DFT results

Task: estimate the r2SCAN result for monoclinic Hf2TiMoC4 in #10.
Answer: theoretical density 10.10 g/cm³, energy relative to the most stable decomposition products 89 meV per atom, cohesive energy (E_coh) 7.47 eV/atom and DOS at EF 0.37 per eV per atom

Task: estimate the r²SCAN+rVV10 result for rhombohedral Rb3SnBr6 in #148.
Answer: theoretical density 3.68 g/cm³, energy relative to the most stable decomposition products 46 meV per atom and cohesive energy (E_coh) 2.98 eV/atom

Q: What does HSE06 give for Al3Si2As3 in Pmn21 (carriers: holes)?
A: The smallest principal hole effective mass (HSE06) is 0.47 mₑ, the HSE06-calculated hole mass mh along the highest-mass direction is 0.64 mₑ, the assured HSE06 hole DOS effective mass is 0.81 mₑ, the valence-band Nv*K* at the HSE06 level is 1.7, the assured valence-band Fermi surface complexity factor Nv*K* from HSE06 is 1.7 and the HSE06 minimum direct VB1–VB2 splitting near the VBM is 0.02 eV.

Q: What does r²SCAN+U+rVV10 give for monoclinic Co3Ge2O5Cl4 in #8 (remark: the magnetic order is undecided)?
A: The maximum local moment m_max is 2.59 μB, the μ_0M_s is 0.48 T and the energy of the lowest non-ferromagnetic order relative to the ferromagnetic state is 0.0 meV per magnetic atom.

Task: estimate the LDA result for orthorhombic Lu3Ir4Si4 in #71.
Answer: formation energy per atom -1.03 eV/atom

Task: estimate the r2SCAN result for monoclinic Zr2N2Te in #15.
Answer: theoretical density 5.88 g/cm³, energy relative to the most stable decomposition products -61 meV per atom and cohesive energy (E_coh) 6.29 eV/atom

Q: What does r2SCAN give for rhombohedral YInSe2 in #166?
A: The formation energy per atom is -1.51 eV/atom.

Q: What does r2SCAN give for tetragonal CaHfN2 in #129?
A: The modulus of elasticity in shear is 34 GPa and the Young's modulus E is 92 GPa.

Q: What does r2SCAN give for Ag2Ir2O7 in Imma?
A: The formation energy per atom is -0.61 eV/atom.

Task: estimate the r2SCAN result for a neutral O vacancy in orthorhombic CaTiO3 in #62 (at the O-rich extreme).
Answer: formation energy E_f 5.68 eV

Q: What does HSE06 give for orthorhombic Ca3Al2As4 in #58?
A: The theoretical energy gap is 1.41 eV.

Task: estimate the PBEsol result for monoclinic NbSb2 in #12.
Answer: formation energy per atom -0.33 eV/atom